formula, system, theory, remark, result
hydrogenated a-SiCN containing 39 atom % H (Si36N22C28H54 supercell), "reaction Si-C + HBr → Si-Br + H-C of one molecule with one Si-C bond, one typical bond, r(Si–C) = 1.91 Å, CN(attacked Si) = 1 N + 3 C, CN(leaving C) = 4 Si, θ at C = 99°, 102°, 108° relative to the bond", PBE0-D3(BJ) on r2SCAN+rVV10 geometries, the glass is a bond-switching model, calculated Γ-point band gap of the cell before the molecule is introduced 5.46 eV
"P-doped silica glass (PSG, atomic P/Si = 1/8, Si32P4O74 supercell)", "reaction P-O + HCl → P-Cl + H-O of one molecule with one P-O bond, at one 1.58 Å bond chosen for a low-energy saddle point, where the P under attack has 4 O neighbours and the leaving O has 1 P and 1 Si, its other bond lying at 137° to this one", r2SCAN+rVV10, the glass is a bond-switching model; the highest of 2 saddles, calculated E_g(Γ) at the transition state 5.46 eV